Computed values

We ran r2SCAN+D3(BJ) on Hf2ZrSe4Te2 (P3m1) (ε_biax = -1% in the (0001) plane) and found that its average volume per atom is 26.5 A^3/atom.
We ran MACE-MPA-0 (machine-learned potential) on VPtNi (Pmmm) (ε_biax = -1.5% in the (001) plane) and found that its average volume per atom is 12.9 A^3/atom.
We ran MACE-MPA-0 (machine-learned potential) on MgHgZnTe3 (P3m1) (ε_biax = -4.5% in the (0001) plane) and found that its average volume per atom is 31.8 A^3/atom.
When TaVMoSi6 (P2) (under 1.5 GPa pressure) is calculated with PBE, the average volume per atom is 13.6 A^3/atom.
When HfTi3Si2Ge2 (Pm) (at 3 GPa) is calculated with LDA, the average volume per atom is 15.1 A^3/atom.
When RuWC2 (P3m1) is calculated with r2SCAN, the average volume per atom is 12.3 A^3/atom.
When Co2Ni2GeSi3 (Pm) (+0.8% biaxial strain in the (001) plane) is calculated with PBE, the average volume per atom is 12.5 A^3/atom.
When W3Ag (Cmmm) (at 1.5 GPa) is calculated with PBEsol, the average volume per atom is 15.8 A^3/atom.
We ran MACE-MPA-0+D3(BJ) (machine-learned potential) on beta-InSe (ε_biax = -0.8% in the (0001) plane) and found that its average volume per atom is 30.0 A^3/atom.
When ordered AlSe0.5S0.5 (P-6m2) (ε_biax = -0.8% in the (0001) plane) is calculated with PBE+D3(BJ), the average volume per atom is 22.6 A^3/atom.
We ran PBEsol on Mo2Pt3Pd (Pmm2) (ε_biax = +1% in the (001) plane) and found that its average volume per atom is 15.0 A^3/atom.
We ran PET-OMat-S (machine-learned potential) on MnCd (Pm-3m) and found that its average volume per atom is 18.1 A^3/atom.